hexagonal terbium indate (TbInO$_{3}$) in No. 185 by r²SCAN => elastic constant (C11) 231 GPa, elastic constant (C12) 120 GPa, elastic constant (C13) 118 GPa, elastic constant (C33) 274 GPa, elastic constant (C44) 71.4 GPa
tetragonal MnInAlSe$_{4}$ in No. 82 by r²SCAN+rVV10 and HSE06 => elastic constant (C16) 0.4 GPa